With r2SCAN meta-GGA, we obtain for the point defect Cu_Mo in wolframite-type MoNiO4 [P2/c] (site fraction 1/4) (remark: not the ground state; doubtful: the moment doesn't fit the electron count, so bands are partly filled on this k-mesh) a calculated occupied-unoccupied gap of 0.000 eV.
With r2SCAN meta-GGA, we obtain for As substituting for Se (site 2 of 4) in Cd5Hg3S4Se4 [R3m] (1 in 12) a calculated occupied-unoccupied gap of 0.000 eV.
With HSE06 hybrid DFT, we obtain for Sn substituting for Bi in Bi2MoO6 [P42/mnm] (12.5% Sn) a calculated occupied-unoccupied gap of 0.000 eV.
With DFT (PBEsol), we obtain for Pd substituting for Pt in Ba3PtAs4 [C2/m] (1 in 5) a calculated occupied-unoccupied gap of 0.000 eV.
Calculations on a neutral Al-on-Ga antisite (site 1 of 3) in Ga3Al5N7P [P3m1] (48-atom cell) with r2SCAN+D3(BJ) yield a calculated occupied-unoccupied gap of 0.000 eV.
Calculations on rocksalt CdSe with vdW-DF yield a calculated occupied-unoccupied gap of 0.000 eV.
With TASK, we obtain for the neutral point defect Cu_i in BeHg6Te7 [R3] (28-atom simulation cell) a calculated occupied-unoccupied gap of 0.000 eV.
With r2SCAN0, we obtain for a neutral Li interstitial in Li3SbNi2O6 [C2/m] (36-atom cell) a calculated occupied-unoccupied gap of 1.800 eV, a net spin magnetization integrated over the cell of 11 μ_B and a largest local magnetic moment (spin contribution) of 1.768 μ_B.
With r2SCAN+rVV10, we obtain for the neutral point defect V_Se (site 2 of 2) in MoSeTe [P-3m1] (36-atom simulation cell) a calculated occupied-unoccupied gap of 0.000 eV.
Calculations on AsCuGa2S2 [I-4m2] with WC yield a calculated occupied-unoccupied gap of 0.000 eV.
With r2SCAN meta-GGA, we obtain for the neutral point defect V_Cd (site 1 of 2) in CdPbSnTe3 [P1] (36-atom simulation cell) a calculated occupied-unoccupied gap of 0.000 eV.
Calculations on the point defect N_O (next to 2 Mn and 1 W) in HfMn2O8W [Cmmm] (site fraction 1/16) with HSE06 hybrid DFT (remark: not the ground state) yield a calculated occupied-unoccupied gap of 0.000 eV, a net spin magnetization integrated over the cell of 15 μ_B and a largest local magnetic moment (spin contribution) of 3.740 μ_B.
Calculations on the point defect Ag_Pb (site 2 of 4) in Cd2Pb4SnTe7 [Cm] (site fraction 1/12) with DFT-LDA yield a calculated occupied-unoccupied gap of 0.000 eV.
Calculations on the point defect Cd_Ge in orthorhombic CuGeO3 (site fraction 1/6) with revPBE0 (remark: not the ground state) yield a calculated occupied-unoccupied gap of 2.628 eV, a net spin magnetization integrated over the cell of 4 μ_B and a largest local magnetic moment (spin contribution) of 0.788 μ_B.
Calculations on Ti substituting for Sc in ScVO4 [C2/c] (1 in 4) with HSE06 hybrid DFT yield a calculated occupied-unoccupied gap of 1.892 eV, a net spin magnetization integrated over the cell of 1 μ_B and a largest local magnetic moment (spin contribution) of 0.700 μ_B.
With HSEsol, we obtain for stannite-type CdCu2GeTe4 a calculated occupied-unoccupied gap of 0.569 eV.